First-principles data

Within r2SCAN meta-GGA, Cu_Al substitutional defect at the coincidence-site interface of NiAl(110) and Ta-terminated WC-structured TaN(0001) (substituting on the most open Al site, one solute atom per 1.51 nm², matched at 13:20 surface cells, rotated by 16.1°, TaN strained by 1.5% and -0.6%) (remark: not checked against measurements; an idealized interface, with no sites tried inside the TaN) is found to have a bulk-to-segregation-site energy difference for the solute, substitutional in bulk NiAl as reference (negative = exothermic segregation) of -0.10 eV.
Cu substituting for Ni at the coincidence interface of NiAl(110) with Si-terminated 3C-SiC(111) (one solute atom per 1.16 nm², matched at 10:14 surface cells, rotated by 10.9°, SiC strained by 1.4% and -0.6%) was studied in r2SCAN meta-GGA (remark: not checked against measurements; an idealized interface, with no sites tried inside the SiC), where its solute segregation energy to the energetically preferred site from a substitutional site in bulk NiAl (negative if bound) equals -0.23 eV.